DFT results

An O atom (bonded to 1 In, 1 Ga and 1 Zn at 1.82 to 2.09 Å) in InGaZnO4 (amorphous, quench rate = 3 K/ps) (quenched, defect-free, sample ID 5) was studied in HSE06 on r2SCAN geometries (remark: such values missed their lab check; a learned potential made the glass), where its ¹⁷O C_Q equals 5.90 MHz.